Simulation summary

Calculations on V_O + F near the interface of a-Al2O3 on a-SiO2 (5.2 Å deep in a-Al2O3, measured from interface 1) with HSE (remark: one site in one model; not checked against measurements) yield a fluorine binding energy (positive when bound, relative to the free atom) for a charge-conserving reaction at q = 0 of 5.73 eV, a fluorine binding energy (positive when bound, relative to the free atom) for a charge-conserving reaction at q = -1 of 6.57 eV and a detachment energy of fluorine as a free atom when the Fermi level lies at the conduction band edge of amorphous Al2O3 of 5.90 eV.
Calculations on N on O's site with added F near the interface of amorphous SiO2 on amorphous InGaZnO4 (3.0 Å into the amorphous InGaZnO4 from interface 1) with HSE (remark: one site in one model; includes a wider rearrangement of the stack; an unsure charge correction; its depth differs with its charge; not checked against measurements) yield a fluorine binding energy (positive when bound, relative to the free atom) for a midgap Fermi level in amorphous InGaZnO4 of 3.05 eV.